- defect zinc blende Si$_3$P$_4$, (100) surface, terminated by half a plane of Si, with 2 P beneath, from the bulk band edges: r2SCAN meta-GGA electron affinity 4.70 eV
- beta-Zn$_2$V$_2$O$_7$ (C2/m, #12), (010) surface, Zn-terminated, with 2 O beneath, from the bulk band edges: HSE06 hybrid DFT ionization potential 8.27 eV
- monoclinic HfS$_3$ (P2$_1$/m, #11), Cl substituting for S (ClS), 2e site, x = 0.74, y = 0.25, z = 0.45, in the growth limit that most favours the defect: r²SCAN+rVV10 with HSE06 band edges (remark: further charges may be stable) defect formation enthalpy with the Fermi energy at midgap 0.74 eV
- spinel Y$_2$MgS$_4$, Ho substituting for Y (HoY): r²SCAN with HSE06 band edges non-4f unpaired-electron count for net charge +1 1, non-4f unpaired-electron count for net charge 0 0.00